crystal & symmetry & functional & result \\
\hline
NaICl$_{3}$ & C2/m & r2SCAN+rVV10 & hole effective mass at 12° from the c axis 6.4 m₀; m$_{h}$* (∥ b) 8.4 m₀; valence-band hole effective mass at an angle of 12° to the reciprocal axis a* 8.5 m₀ \\
Na2Sc2TcO6 & C2/m & r²SCAN & mean Na Bader volume 8.4 Å3; mean Sc Bader volume 8.3 Å3; mean Tc Bader volume 11.1 Å3; mean O Bader volume 15.5 Å3 \\
La2IrPdP2 & P-6m2 & r²SCAN & nearest-neighbour bond length d(Ir–P) 2.41 Å; nearest-neighbour bond length d(Pd–P) 2.41 Å; nearest-neighbour bond length d(La–Ir) 3.16 Å \\
Ta3CuAl2C & Fd-3m & r²SCAN & unscreened plasma frequency 2.14 eV; v$_{F}$,rms 2.55 ×10⁵ m/s; bulk resistivity × electron mean free path 31.1 ×10⁻¹⁶ Ω m² \\